Computed values

formula & case & functional & longest C-H bond length in the molecule [Å] & enlargement of the opening, measured as the mean in-plane movement of the guest's nearest neighbours away from it [Å] & largest shift in position of a sheet atom [Å] & sheet distortion energy ΔE_dist [eV] & total magnetic moment [Bohr magnetons] \\
\hline
one CH4 molecule on free-standing monolayer h-BN with a six-atom hole (one ring) whose 6 rim atoms each carry one H & at the transition state for passing through & r2SCAN+rVV10 & 1.085 & 0.20 & 1.70 & 1.11 & 0.00 \\